[r2SCAN, with independent particles] orthorhombic cupric selenide, gap: HSE06, wavelength: 450, period: 100, width: 30, height: 150: real part of the film's complex refractive index at 450 nm = 1.83, extinction coefficient κ of the film at a wavelength of 450 nm = 1.21